First-principles data

| Compound | Symmetry | System | Functional | Median free path (heat carriers) [nm] | Median speed (heat carriers) [km/s] | Median lifetime (heat carriers) [ps] |
|---|---|---|---|---|---|---|
| cubic double perovskite NbAlSr₂O₆ | - | 300 K | r²SCAN | 6.5 | 3.6 | 1.8 |
| GaFeAg₂O₄ | P3̄m1, no. 164 | 600 K | r2SCAN+U | 20 | 3.6 | 5.4 |
| NbOBr₃ | P4̄2₁m, no. 113 | 300 K | r2SCAN+rVV10 | 9.0 | 3.8 | 1.7 |
| RuBiS | P2₁/c, no. 14 | 300 K | r²SCAN | 270 | 2.7 | 84 |
| half-Heusler SnPdZr | - | 300 K | r²SCAN | 47 | 2.5 | 17 |
| ordered BaTe₀.₈Se₀.₂ | Immm, no. 71 | 300 K | r2SCAN+rVV10 | 28 | 1.5 | 15 |
| β-OsP4 | P-1 | at 600 K | r²SCAN | 88 | 4.0 | 20 |
| Al₂MgSe₄ | I4̄2m, no. 121 | 300 K | r2SCAN+rVV10 | 69 | 2.2 | 27 |
| ordered BeGe₀.₅Si₀.₅P₂ | I4̄, no. 82 | 600 K | r²SCAN | 240 | 4.1 | 50 |
| Bi₂Mn₂Ba₂O | P6₃/mmc, no. 194 | 600 K | r2SCAN+rVV10 | 16 | 1.6 | 11 |
| CdPb₂I₆ | P3̄1m, no. 162 | 300 K | r2SCAN+rVV10 | 16 | 1.2 | 11 |
| Rb2MgFeH6 | P-3m1 | at 300 K | r²SCAN | 23 | 5.5 | 3.7 |
| RhLa₆O₁₂ | R3̄, no. 148 | 300 K | r²SCAN | 55 | 2.7 | 15 |
| PaK₂Se₃ | C2/m, no. 12 | 300 K | r2SCAN+rVV10 | 24 | 1.7 | 13 |
| MnGe₂O₆ | P4₂/mnm, no. 136 | 300 K | r2SCAN+U | 91 | 4.7 | 16 |
| V₃Ca₅O₁₃ | P6₃/m, no. 176 | 300 K | r²SCAN | 4.7 | 2.3 | 2.2 |